Simulation summary

With r²SCAN, we obtain for Li-Nb co-doped wurtzite GaN with 12.5% Li and 12.5% Nb on the cation sites (stress-free, Ga36Li6Nb6N48 SQS supercell, one configuration) (remark: not checked against measurements) a unit-cell edge length a of 3.253 Å and a lattice constant c of 5.112 Å.

Calculations on the [Co(SO4)(OH)(H2O)4]⁻ anion in water (octahedral, quartet, ligand bound by 1 sulfuryl O; ligand, in any protonation state: sulfate) with ωB97M-V/SMD//B3LYP-D4 with no outer waters yield a Wiberg bond order from Co to the ligand's sulfuryl O of 0.17, a WBI(Co–OH) of 0.34, a lowest Co–OH2 Wiberg bond index of 0.12 and a largest Wiberg index between cobalt and any aqua ligand of 0.14.